The band of the bend of OH bonded to Si (2 modes per cell) at the reacting site after the step O-MoCl4* + H2O → O-MoCl3(OH)* + HCl (earlier: MoCl5 binds at O-H and loses Cl as HCl) on (101)-oriented alpha-cristobalite SiO$_2$ with 4.9 Q3 Si-OH surface sites per nm² (simulation cell of 1.6 nm²) was studied in r2SCAN+rVV10 (remark: the product may have lower forms), where its weight of the assigned motion in the band equals 56 %.